uncovered (110) face of molybdenum, surface Mo atom (bonded to 10 Mo, and to C of the adsorbate; 0.1 Å above the adsorbate-free surface's top heavy atom) beside intact adsorbed CF2, θ = 0.89 nm⁻² | r²SCAN ΔSCF on r²SCAN+rVV10 geometries (remark: its lab check passed, but had no case like this; at best metastable, as a reacted form is lower) | Mo 3d5/2 core-level binding energy (CLBE, Fermi-level reference, aligned to one measured peak): 227.67 eV | Mo 3d5/2 BE shift from the substrate signal: -0.22 eV | initial-state term of ΔEB(Mo 3d5/2) relative to the substrate line: -0.17 eV | final-state relaxation term in BE(Mo 3d5/2) − BE(substrate Mo 3d5/2): -0.05 eV
4H-SiC (space group P6₃mc), pair made of a vanadium-on-silicon substitution and a scandium-on-silicon substitution, 4H polytype, charge -1, spin 1/2, on the quasi-cubic site of Si and the quasi-cubic site of Si, about C1 symmetry, nucleus: C with 2 Si at 1.82 to 1.83 Å, 1 V at 1.88 Å and 1 Sc at 2.12 Å, 1.88 Å from the atom with the most spin | r²SCAN on HSE06 geometries | spin-up minus spin-down electron count in the atom's Voronoi cell: -0.035 electrons
adsorbate-free α-Al₂O₃(1-102), etch step (*F)2(*O)(*OH)2AlF → the surface without it + AlF3(g) (AlF3 leaving; once the site has reacted with 3 HF), simulation cell of 1.22 nm² | rev-vdW-DF2//r²SCAN+rVV10 (remark: not checked against measurements; it's only for a move to another site; other bonds change too) | ΔE to the adsorbed products, before desorption: 0.36 eV
hydroxylated monoclinic HfO2(-111), with 2.3 terminal OH and 2.3 bridging OH per nm², recoil ejection of Hf from the surface, kick along the outward normal to the Hf atom, which has 6 Hf-O bonds to the surface and lies 2.28 Å below the highest atom, 1.31 nm² cell at 0 K, one trajectory after a recoil of 22.24 eV, the departing fragment being the kicked atoms with any ligands that hung on them, less any that have broken away | r²SCAN molecular dynamics (remark: may be off, as the trajectory didn't conserve energy well) | elevation gain of the departing fragment at 109.3 fs: 3.53 Å | elevation gain of the departing fragment at 136.3 fs: 4.01 Å | elevation gain of the departing fragment at 167.8 fs: 4.52 Å | elevation gain of the departing fragment at 200.17 fs: 5.01 Å | elevation gain of the departing fragment at 234.15 fs: 5.52 Å | elevation gain of the departing fragment at 273.15 fs: 6.00 Å
ZnO(0001) (wurtzite, hydroxylated, 5.6 bridging OH per nm²), reaction O-H* + SnCl4 → O-SnCl3* + HCl (first ligand exchange), in-plane supercell area of 1.08 nm² | HSE06-D3(BJ)//r²SCAN+rVV10 (remark: r2SCAN+rVV10 missed its lab check on barriers; other bonds change too; the polar slab has an unscreened field) | activation energy from an intermediate: 1.56 eV | transition-state energy relative to the separated reactants: -2.11 eV | barrier for the reverse step from an intermediate: 1.15 eV | maximum rise in energy from any state to a later one on the full reaction and desorption profile: 2.19 eV
N vacancy near the interface of a Si₃N₄ layer on the polar faces of GaN, N-face (000-1) GaN/a-Si₃N₄ interface 2, site 3.7 Å into the Si₃N₄, bonded to 3 Si | r2SCAN (remark: one site in one model; one charge is only metastable; the glass itself may hold the carrier; includes a wider rearrangement of the stack; not converged with the cell's size; the same calculation in HSE06 missed its lab check) | +3/+2 CTL relative to the GaN VBM: 0.33 eV
In-Ga-Zn oxide (amorphous, 5:1:3 metal atomic ratio), Zn atom (bonded to 5 O; 3.73 Å from the defect) at an O vacancy holding one H (charge -1; as H on metal; the missing O was bonded to 2 In and 2 Zn; nearest metals Zn at 1.7 Å, Zn at 2.0 Å, In at 2.3 Å, In at 2.4 Å and Ga at 3.5 Å) | LAK on r²SCAN geometries (remark: such values missed their lab check; a learned potential made the glass; it may ionize in a larger cell; metals trap two of the electrons, and in HSE06 such forms are almost never as stable as charge +1) | nuclear quadrupole coupling constant C_Q of ⁶⁷Zn: 19.1 MHz
unsupported 8-cation-layer (101) slab cleaved from ferroelectric o-ZrO₂ (Pca21), c as the polar axis, uptake of 1 HF per surface in a 37 Å² cell | r²SCAN+rVV10 (remark: not checked against measurements; it may have no barrier to the lower form; only metastable) | layer-averaged bond length for cation layer 1 (layer 1 at the positive polar face): 2.089 Å | layer-averaged bond length for cation layer 2 (layer 1 at the positive polar face): 2.125 Å | layer-averaged bond length for cation layer 3 (layer 1 at the positive polar face): 2.140 Å | layer-averaged bond length for cation layer 4 (layer 1 at the positive polar face): 2.132 Å | layer-averaged bond length for cation layer 5 (layer 1 at the positive polar face): 2.135 Å | layer-averaged bond length for cation layer 6 (layer 1 at the positive polar face): 2.137 Å
diamond cubic Si, Niᵢ–Se(Si) pair, total spin moment of 0 μB in the +2 charge state and 1 μB in the +1 charge state | HSE06 | ΔQ in the one-dimensional configuration coordinate diagram (+2/+1): 1.24 amu^½ Å | largest atomic displacement between the +2 and +1 charge states: 0.14 Å
α-cristobalite SiO2(101) with 4.9 single silanols per nm², C atom (in a molecule with no bond to the surface; bonded to H, C and N; one of 2 alike) of intact adsorbed imidazole, coverage 0.61 per nm² | r²SCAN ΔSCF on r²SCAN+rVV10 geometries (remark: not checked against measurements) | core-level C 1s binding-energy shift (relative to C bonded to H, C and N in gaseous imidazole, a mean over 2 such atoms): -0.26 eV | initial-state part of the C 1s shift (relative to C bonded to H, C and N in gaseous imidazole, a mean over 2 such atoms): 0.48 eV | final-state (screening) part of the C 1s shift (relative to C bonded to H, C and N in gaseous imidazole, a mean over 2 such atoms): -0.74 eV
cubic AlAs (space group F-43m), primary knock-on arsenic atom, 46.9 eV PKA bonded to 4 Al, 144-atom supercell, 0 K, recoil along [-0.08 -1 -0.75], 33° from the direction to a bonded neighbor, impact parameter 0.6 Å relative to the As atom 4.0 Å ahead, single trajectory | RPBE on r²SCAN geometries (remark: not checked against measurements) | maximum potential energy along the trajectory relative to the perfect crystal: 30.10 eV
a-InGaO (In:Ga = 1:2), H atom (neighbours Ga at 1.74 Å (which has 4 O), In at 1.95 Å (5 O), In at 2.45 Å (5 O); nearest O at 2.33 and 2.41 Å) at interstitial H (charge -1; as H on metal; nearest metals Ga at 1.7 Å, In at 1.9 Å, In at 2.4 Å, Ga at 2.9 Å and Ga at 3.4 Å) | r2SCAN (remark: such values missed their lab check, which had only other elements; a learned potential made the glass; usually not the lowest form at this charge) | ²H quadrupolar coupling constant (C_Q): -0.039 MHz | asymmetry ηQ of the quadrupole coupling tensor: 0.55